According to HSE12, a (110)-oriented surface of Al4NiPtRu2 in P4/mmm, No. 123 (4.3 Å thick film) (remark: doubtful: it includes the strain energy of another functional's geometry) has a γ_surf of 2.3 J/m².